According to r²SCAN+rVV10, a surface O atom (bonded to 2 Zr, and to Hf of the adsorbate; 0.1 Å above the adsorbate-free surface's top heavy atom) beside the adsorbed product of the step Hf(NMe2)3* → Hf(NMe2)2* + NMe2* (earlier: Hf(NMe2)4 dissociates at its bond to NMe2) on clean monoclinic ZrO2(-111) slab (coverage 0.75 per nm²) (remark: the product may have lower forms) has a shortest bond length O-Zr of 2.10 Å, a longest bond length O-Zr of 2.26 Å and a bond length O-Hf (to the adsorbate) of 2.00 Å.